## amorphous Y2O3 network, reaction Y-O + NH3 → Y-NH2 + H-O of one molecule with one Y-O bond, product state at one 2.19 Å bond chosen for a low-energy transition state, attacked Y bonded to 6 O, leaving O bonded to 3 Y at 113° and 124° to that bond
r2SCAN+rVV10 results
remark: a learned potential made the glass; other bonds change too; the attacked bond doesn't fully break
net Bader charge of the yttrium atom under attack: 2.23 e
net atomic charge of the leaving O from Bader analysis: -1.41 e
QTAIM charge of the molecule's N atom: -1.41 e
q_Bader(transferred H): 0.61 e